Relaxed structures from a DFT study of interstitial C near the interface of SiO2 on the polar faces of 4H-SiC (model 3)

They can include metastable forms and reference structures, such as a clean host or a free molecule. Learned potentials proposed many of the starting structures, and made any amorphous part.

A periodic cell (C183H16O124Si238, charge -1, net moment 1 μB), relaxed in HSE06:
561
Lattice="10.6704 11.089 0 -11.524 11.089 0 -0.2774 0.1456 26.3739" pbc="T T T"
C 4.104 4.463 0.636
C 3.298 7.453 0.567
C -3.518 11.869 0.65
C 3.712 15.604 0.636
C 2.825 18.58 0.628
C 0.339 8.194 0.743
C 5.532 9.628 0.705
C -5.633 9.654 0.717
C 2.535 10.469 0.719
C -0.447 11.139 0.685
C 7.612 11.877 0.714
C -6.516 12.608 0.745
C -1.384 14.103 0.738
C -4.4 14.837 0.707
C 6.734 14.867 0.699
C 0.028 0.06 0.785
C 1.948 2.185 0.791
C -0.964 3.016 0.763
C 1.155 5.222 0.759
C -1.794 5.975 0.814
C -4.794 6.713 0.789
C 6.312 6.689 0.787
C -2.627 8.959 0.792
C 8.531 8.961 0.826
C 4.643 12.667 0.812
C 1.607 13.358 0.777
C 0.732 16.315 0.76
C -2.225 17.054 0.794
C -0.094 19.262 0.823
C -8.707 10.417 0.872
Si -2.237 4.253 1.348
Si 2.868 5.731 1.278
Si -6.104 7.939 1.323
Si 5.026 7.931 1.313
Si 2.06 8.708 1.254
Si -6.937 10.887 1.332
Si 4.261 10.913 1.327
Si -1.778 12.364 1.265
Si 9.343 12.358 1.31
Si -4.8 13.105 1.327
Si -7.822 13.828 1.287
Si 3.262 13.858 1.289
Si 0.366 14.55 1.305
Si -2.666 15.324 1.326
Si -5.683 16.057 1.324
Si 5.425 16.071 1.326
Si 2.437 16.827 1.288
Si 0.725 3.504 1.368
Si -0.095 6.475 1.361
Si -3.08 7.199 1.366
Si -0.896 9.445 1.359
Si -3.945 10.177 1.364
Si 7.194 10.169 1.376
Si 1.228 11.722 1.387
Si 6.335 13.138 1.366
Si -0.526 17.537 1.382
Si -3.493 18.283 1.362
Si 1.592 19.751 1.411
Si -1.293 20.533 1.433
Si -9.913 11.636 1.658
C -2.23 4.248 3.24
C 2.89 5.735 3.184
C -0.088 6.477 3.244
C -3.08 7.219 3.245
C -6.092 7.942 3.218
C 5.014 7.94 3.207
C 2.058 8.696 3.174
C -0.929 9.43 3.243
C -3.938 10.164 3.239
C -6.938 10.89 3.234
C 4.205 10.9 3.224
C -1.798 12.365 3.184
C 9.311 12.372 3.23
C -4.797 13.106 3.213
C 6.332 13.126 3.247
C -7.805 13.849 3.201
C 3.334 13.876 3.222
C 0.317 14.604 3.232
C -2.67 15.328 3.221
C -5.668 16.064 3.211
C 5.445 16.073 3.218
C 2.46 16.823 3.198
C -3.504 18.302 3.245
C 0.751 3.508 3.255
C 7.182 10.161 3.253
C 1.2 11.626 3.265
C -0.525 17.55 3.266
C 1.611 19.759 3.292
C -1.343 20.518 3.308
C -9.912 11.637 3.445
Si 2.46 4.011 3.845
Si 4.587 6.219 3.837
Si 1.623 6.976 3.835
Si 3.751 9.184 3.841
Si 2.911 12.147 3.843
Si -0.087 12.877 3.843
Si -3.078 13.599 3.832
Si -6.086 14.343 3.833
Si 2.033 15.086 3.834
Si -3.946 16.562 3.842
Si 4.159 17.301 3.844
Si 0.313 1.801 3.929
Si -0.523 4.754 3.868
Si -3.516 5.48 3.852
Si -1.367 7.709 3.866
Si -4.376 8.434 3.852
Si 6.728 8.434 3.854
Si -7.357 9.167 3.883
Si 0.779 9.916 3.864
Si -2.217 10.656 3.851
Si 8.886 10.656 3.89
Si -5.224 11.386 3.858
Si 5.896 11.397 3.866
Si -8.184 12.139 3.915
Si 8.029 13.61 3.867
Si 5.024 14.351 3.853
Si -0.952 15.819 3.861
Si 1.184 18.03 3.883
Si -1.795 18.784 3.889
Si 0.341 20.977 3.969
C 2.467 4.009 5.744
C -3.512 5.481 5.746
C 4.591 6.22 5.732
C 1.62 6.969 5.738
C -4.374 8.431 5.745
C 6.725 8.432 5.748
C 3.742 9.177 5.742
C -2.225 10.649 5.747
C -5.22 11.384 5.749
C 2.899 12.135 5.747
C -0.095 12.871 5.747
C -3.082 13.602 5.732
C -6.078 14.346 5.73
C 5.031 14.351 5.748
C 2.038 15.096 5.741
C -3.944 16.566 5.739
C 4.164 17.307 5.741
C 0.326 1.795 5.806
C -2.646 2.521 5.76
C -0.516 4.753 5.761
C -1.372 7.704 5.758
C -7.356 9.174 5.774
C 0.767 9.909 5.765
C 8.875 10.652 5.781
C 5.887 11.389 5.756
C -8.193 12.138 5.794
C -0.952 15.831 5.759
C 1.186 18.042 5.776
C -1.802 18.787 5.78
C 0.337 20.994 5.839
Si -4.793 13.112 6.349
Si -5.655 16.076 6.349
Si 0.763 3.524 6.392
Si -2.224 4.253 6.365
Si 2.89 5.734 6.367
Si -0.085 6.48 6.375
Si -3.082 7.207 6.363
Si -6.079 7.936 6.375
Si 5.015 7.942 6.364
Si 2.043 8.684 6.384
Si -0.941 9.424 6.384
Si -3.933 10.151 6.364
Si 7.162 10.152 6.378
Si -6.921 10.895 6.391
Si 4.172 10.901 6.365
Si -9.91 11.646 6.419
Si 1.189 11.643 6.373
Si -1.797 12.374 6.359
Si 9.293 12.378 6.397
Si 6.308 13.117 6.362
Si -7.779 13.868 6.377
Si 3.318 13.862 6.357
Si 0.335 14.598 6.367
Si -2.656 15.334 6.353
Si 5.446 16.076 6.359
Si 2.463 16.809 6.378
Si -0.52 17.552 6.391
Si -3.513 18.291 6.369
Si 1.616 19.757 6.42
Si -1.378 20.505 6.422
C -2.217 4.254 8.245
C -3.075 7.208 8.247
C -1.8 12.371 8.241
C -4.799 13.11 8.231
C 6.303 13.109 8.243
C 3.311 13.861 8.245
C -2.65 15.338 8.236
C -5.659 16.078 8.236
C 5.443 16.079 8.244
C 0.767 3.519 8.28
C 2.884 5.732 8.26
C -0.082 6.484 8.269
C -6.082 7.935 8.263
C 5.012 7.939 8.255
C -9.058 8.676 8.307
C 2.038 8.683 8.281
C -0.943 9.426 8.283
C -3.933 10.143 8.252
C 7.163 10.141 8.265
C -6.93 10.894 8.271
C 4.167 10.896 8.254
C -9.915 11.646 8.31
C 1.183 11.644 8.278
C 9.296 12.371 8.271
C -7.787 13.866 8.256
C 0.337 14.6 8.263
C 2.461 16.815 8.27
C -0.513 17.565 8.282
C -3.507 18.294 8.253
C -1.375 20.51 8.312
Si -3.934 3.756 8.836
Si -3.507 11.874 8.849
Si -4.364 14.845 8.829
Si -0.104 0.058 8.938
Si 2.045 2.287 8.922
Si -0.945 3.007 8.878
Si 4.154 4.496 8.883
Si 1.185 5.247 8.908
Si -1.789 5.986 8.874
Si -4.781 6.716 8.865
Si 6.31 6.717 8.862
Si 3.308 7.447 8.91
Si 0.336 8.204 8.931
Si -2.644 8.92 8.907
Si -5.645 9.66 8.88
Si 5.447 9.662 8.878
Si -8.635 10.403 8.92
Si 2.462 10.408 8.902
Si -0.527 11.151 8.913
Si 7.587 11.872 8.867
Si -6.516 12.629 8.869
Si 4.581 12.627 8.865
Si 1.618 13.372 8.904
Si -1.372 14.093 8.862
Si 3.73 15.577 8.883
Si 0.757 16.326 8.905
Si -2.221 17.069 8.877
Si 2.885 18.527 8.923
Si -0.093 19.284 8.949
Si -3.077 20.005 8.923
C -3.93 3.757 10.697
C -4.774 6.719 10.741
C -3.516 11.861 10.722
C 7.58 11.859 10.737
C 4.57 12.626 10.75
C -1.373 14.083 10.743
C -4.36 14.847 10.691
C -5.205 17.808 10.739
C -0.112 0.067 10.846
C -0.945 2.995 10.755
C 4.145 4.494 10.776
C 1.178 5.248 10.807
C -1.773 5.988 10.759
C 3.299 7.439 10.822
C -2.635 8.908 10.822
C -5.65 9.653 10.763
C 5.445 9.653 10.764
C -8.641 10.409 10.811
C 2.459 10.411 10.8
C -0.537 11.158 10.827
C -6.528 12.627 10.751
C -9.476 13.382 10.829
C 1.621 13.38 10.817
C 3.721 15.579 10.776
C 0.751 16.332 10.806
C -2.204 17.075 10.761
C 2.875 18.524 10.831
C -3.066 19.995 10.835
C 0.34 8.216 10.855
C -0.088 19.3 10.868
Si -2.213 4.252 11.301
Si -5.22 4.989 11.294
Si -4.798 13.113 11.268
Si 6.297 13.113 11.275
Si -2.64 15.338 11.297
Si -5.649 16.078 11.293
Si 0.741 3.522 11.407
Si -3.069 7.163 11.425
Si -6.07 7.923 11.38
Si 5.024 7.923 11.379
Si -3.937 10.141 11.371
Si 7.156 10.14 11.383
Si -6.924 10.894 11.382
Si 4.174 10.895 11.383
Si -9.915 11.653 11.437
Si 1.182 11.653 11.425
Si -1.854 12.385 11.412
Si 9.242 12.385 11.427
Si 0.313 14.608 11.4
Si -3.499 18.249 11.429
Si 2.872 5.709 11.467
Si -0.083 6.486 11.455
Si -9.045 8.7 11.49
Si 2.052 8.704 11.481
Si -0.945 9.444 11.501
Si -7.76 13.873 11.464
Si 3.336 13.87 11.459
Si 2.446 16.793 11.466
Si -0.512 17.568 11.458
Si -1.373 20.529 11.514
C -2.187 4.264 13.122
C -5.24 4.996 13.107
C -4.806 13.09 13.076
C 6.29 13.092 13.084
C -2.614 15.349 13.119
C -5.667 16.082 13.107
C -3.954 10.115 13.245
C 0.71 3.53 13.287
C -3.067 7.114 13.349
C -6.066 7.889 13.251
C 5.029 7.886 13.252
C 7.142 10.115 13.258
C -6.908 10.888 13.264
C 4.195 10.89 13.269
C -9.916 11.688 13.318
C 1.182 11.687 13.309
C -1.912 12.399 13.338
C 0.282 14.617 13.281
C 2.864 5.686 13.426
C -0.06 6.499 13.376
C -9.014 8.731 13.424
C 2.084 8.732 13.419
C 9.184 12.399 13.352
C -7.726 13.878 13.444
C 3.37 13.877 13.441
C 2.436 16.773 13.425
C -0.489 17.582 13.379
C -3.495 18.199 13.353
C -0.942 9.471 13.464
C -1.369 20.556 13.474
Si -5.201 11.425 13.749
Si 0.24 1.807 13.835
Si -2.815 2.665 13.846
Si 4.632 6.144 13.847
Si -4.353 8.358 13.825
Si 6.742 8.355 13.829
Si 5.902 11.43 13.769
Si -0.186 12.894 13.825
Si -3.241 13.75 13.839
Si 4.205 17.237 13.843
Si -0.584 4.772 13.881
Si -3.56 5.273 13.862
Si -8.162 12.119 13.912
Si 2.935 12.119 13.909
Si -5.872 14.396 13.87
Si 5.223 14.399 13.872
Si -1.012 15.856 13.884
Si -3.987 16.358 13.861
Si 2.391 3.923 14.031
Si 1.651 7.008 14.029
Si -1.382 7.694 14
Si -7.237 9.166 13.953
Si 3.859 9.168 13.952
Si -2.32 10.672 13.982
Si 8.778 10.668 13.993
Si 1.963 15.011 14.025
Si 1.223 18.095 14.027
Si -1.81 18.778 14.005
Si -10.29 10.003 14.061
Si 0.807 10.004 14.052
C -3.935 3.741 15.086
C -4.36 14.824 15.082
O 0.092 1.881 15.446
O -4.381 8.254 15.449
O -5.094 11.636 15.363
O 6.036 11.658 15.385
O -0.336 12.969 15.437
O -0.896 4.842 15.512
O 4.846 5.936 15.457
O -6.25 5.952 15.452
H -1.402 7.668 15.482
O 6.711 8.245 15.453
O -8.103 11.93 15.534
O 2.993 11.927 15.531
O -1.326 15.924 15.518
H -1.832 18.747 15.487
O -6.859 9.136 15.583
O 4.236 9.141 15.582
O -2.647 10.698 15.615
O 8.461 10.681 15.628
O 2.052 3.646 15.663
O 1.769 7.214 15.668
O -10.091 10.257 15.705
O 1.004 10.256 15.698
O 1.624 14.733 15.657
O 1.336 18.302 15.664
H -3.934 3.737 16.17
H -4.357 14.816 16.166
Si -4.002 11.109 16.426
Si 1.015 2.662 16.508
Si -5.535 8.737 16.474
Si 5.556 8.734 16.474
Si 7.115 11.099 16.451
Si 0.589 13.747 16.499
Si -9.132 11.264 16.587
Si 1.96 11.262 16.582
Si 4.277 17.135 17.046
Si -0.591 4.895 17.097
Si 4.703 6.038 17.051
Si -1.011 15.972 17.103
Si 1.855 6.772 17.223
Si 1.427 17.86 17.217
O -4.79 9.946 17.256
O 6.301 9.94 17.26
O 1.275 12.548 17.316
O -9.817 12.55 17.323
O -3.671 12.318 17.421
O 0.007 3.445 17.5
O 0.579 5.888 17.485
O 3.17 5.89 17.477
O -5.864 7.52 17.486
O 5.221 7.518 17.483
O 7.495 12.258 17.49
O -0.413 14.523 17.5
O 0.158 16.969 17.483
O 2.745 16.986 17.47
O 5.047 15.915 17.744
O -8.397 10.526 17.806
O 2.682 10.536 17.816
O -6.037 15.922 17.763
O -1.777 5.498 18.028
O -2.181 16.546 18.066
O 1.81 7.849 18.427
O 1.387 18.94 18.417
Si -3.951 12.751 18.929
Si 7.16 12.747 18.972
O 6.56 14.244 18.972
O -4.494 14.271 19.019
Si -5.816 15.19 19.185
Si 5.251 15.17 19.16
O -0.605 7.646 19.437
Si -8.517 10.51 19.421
Si 2.543 10.542 19.43
Si -1.495 6.274 19.453
Si -1.915 17.335 19.486
O -1.002 18.691 19.462
O -5.044 11.781 19.643
O -7.076 14.269 19.617
O 3.99 14.257 19.597
Si 0.897 8.207 19.732
O 6.099 11.759 19.703
O -2.54 12.609 19.707
Si 0.49 19.286 19.734
O -9.938 9.81 19.846
O 1.135 9.818 19.848
O 8.539 12.744 19.819
O -7.264 9.594 19.911
O 3.805 9.647 19.922
O -2.95 6.674 20.013
O -8.457 12.011 20.043
O -3.375 17.799 19.971
O 2.578 12.04 20.06
O -5.164 5.22 20.267
O -5.569 16.339 20.287
O -0.704 5.184 20.367
O 5.865 7.911 20.466
O -1.207 16.252 20.47
O -5.233 7.849 20.592
Si -7.703 13.268 20.739
Si 3.366 13.285 20.748
Si -4.782 17.674 20.742
Si -4.353 6.509 20.791
Si 4.755 8.95 21.027
Si -6.327 8.948 21.064
O 1.352 7.599 21.175
O 0.955 18.693 21.174
Si -5.266 11.726 21.259
Si 5.816 11.706 21.312
Si -2.427 12.603 21.314
Si 8.575 12.839 21.427
O 4.554 12.651 21.645
O -5.52 10.199 21.723
O -6.518 12.656 21.655
O -8.658 14.111 21.721
O 2.44 14.178 21.722
Si -0.77 4.536 21.843
O 5.544 10.174 21.757
O -1.726 13.959 21.762
O -1.754 3.259 21.857
O -1.598 11.338 21.884
O -3.942 12.409 21.893
Si -1.171 15.46 21.88
O 3.807 8.091 21.998
O 7.125 12.368 21.999
O 2.782 5.652 22.077
O -7.309 8.205 22.099
O 9.659 11.83 22.056
O 2.44 16.823 22.123
O -4.023 6.199 22.348
Si 2.477 7.231 22.287
O -4.463 17.497 22.315
Si 2.049 18.384 22.331
O 0.659 4.138 22.445
O 0.291 15.4 22.534
Si 2.263 4.219 22.618
Si 1.902 15.389 22.649
O -1.436 5.657 22.79
O -2.155 16.226 22.878
O -2.818 9.313 23.111
O 8.737 9.717 23.32
Si -1.941 10.651 23.3
Si -2.89 5.85 23.436
Si -3.391 17.06 23.43
Si 9.479 11.142 23.502
O 2.078 7.5 23.868
O 1.54 18.688 23.874
O -11.237 11.093 24.15
O -2.753 18.369 24.115
O 2.66 4.112 24.198
O -0.631 10.322 24.155
O 2.354 15.265 24.21
O -2.74 11.66 24.276
O -3.181 4.605 24.394
O -2.779 7.087 24.449
Si -3.336 8.571 24.449
Si -3.398 19.803 24.438
O 8.607 12.046 24.515
O 6.546 8.518 24.648
O -4.928 8.602 24.569
O 4.118 8.858 24.64
O 6.147 10.942 24.648
O 4.928 15.408 24.632
O -4.095 16.218 24.591
O -5.33 11.185 24.721
O -4.187 13.589 24.677
O -6.341 14.916 24.695
O 4.123 6.221 24.752
O -7.324 9.204 24.762
O 6.454 13.403 24.753
O 3.588 17.543 24.796
O 1.391 11.237 24.932
Si 3.258 7.566 25.04
Si 3.882 4.664 25.135
Si -8.006 7.76 25.094
Si 3.507 15.953 25.149
Si 5.42 9.613 25.222
Si -5.883 9.741 25.243
O 3.528 11.179 25.151
Si -4.015 12.067 25.167
Si 7.155 12.056 25.239
Si -4.818 14.943 25.241
Si 6.338 14.918 25.219
Si -0.219 11.5 25.25
Si -10.719 11.51 25.61
O -2.745 9.328 25.744
C 2.436 10.999 25.659
O 1.356 1.986 25.764
O -9.381 10.576 25.842
O -2.864 20.428 25.825
H -1.209 3.184 26.04
H 0.828 5.346 26.035
H 0.005 8.328 26.019
H -6.806 12.734 26.022
H -1.631 14.271 26.013
H 0.413 16.464 26.036
H -2.059 6.127 26.099
H 6.064 6.831 26.068
H -5.073 6.853 26.069
H 4.384 12.813 26.094
H -2.466 17.225 26.078
H -0.367 19.43 26.102
